Computed values

1. monoclinic scandium orthotantalate (ScTaO4) [Pc], at 6 GPa: TPSS CBM effective mass 1.32 mₑ
2. NiZrF6 [Fm-3m]: r²SCAN magnetic moment 0.25 Bohr magnetons per atom
3. trigonal potassium germanium fluoride, uniaxially strained by +0.5% along [0001]: PBEsol energy difference ΔE with respect to the unstrained lattice -0.069 meV/atom, uniaxial stress σ (positive in tension) 0.199 GPa
4. Pb2SnTiO6 [Pmm2], +6.75% shear strain between [100] and [001]: PBEsol (remark: doubtful) hole conductivity effective mass (directional harmonic mean) 0.595 mₑ
5. rhombohedral TaNbLi2O6 [R-3], R-3 atomic arrangement with 100% mixed pairs: PBE atomic volume 11.5 A^3/atom
6. Ca5OS4 [I4/mmm], on the lattice of Pb5OS4: SCAN calculated minimum direct band gap 2.709 eV
7. monoclinic Ru4GeSi3 [P2_1]: r²SCAN atomic volume 13.3 A^3/atom
8. tetragonal CuIr2 [I4/mcm], at the lattice parameters of Al2Cu: r²SCAN+rVV10 calculated band gap Eg 0.00 eV
9. orthorhombic Sn2SSe [Pmn2_1], uniaxially strained by +1% along [001], zero transverse strain: vdW-DF-C09 CBM effective mass 0.18 mₑ
10. MgSnPbBr6 [P312], at 6 GPa: PBEsol atomic volume 27.2 A^3/atom
11. ZnSiP2 [Pmn21]: PBE+U (remark: doubtful: it includes the strain energy of another functional's geometry) energy relative to the I-42d ordering 75.23 meV/atom
12. tetragonal NbBa2ScO6 [P4/mmm], +1.6% equibiaxial strain in (001): PBE energy difference ΔE with respect to the unstrained lattice 6.865 meV/atom, average in-plane stress (σxx + σyy)/2 (tensile > 0) 4.665 GPa